PdCoNi2B4 (space group Pm) was studied in PBEsol, where its mean distance from the Pd site to its 7 nearest neighbours equals 2.266 Å.